Simulation summary

With PBEsol, we obtain for monoclinic Ag3Rh3Co6Al4 (Cm, No. 8) a V/N of 13.0 Å³ per atom.